Task: estimate the rev-vdW-DF2 result for the band of the torsion of OH bonded to Si (one mode per cell) at the reacting site after the step O-H* + SiMe3(OEt) → O-SiMe2(OEt)* + CH4 on (101) surface of α-cristobalite SiO2 with 4.9 Q³ silanols/nm² (A_cell = 1.6 nm²) (remark: such values missed their lab check in r2SCAN+rVV10; the product may have lower forms; less sure, as it couples to atoms that were held).
Answer: harmonic vibrational wavenumber ν̃ 613 cm-1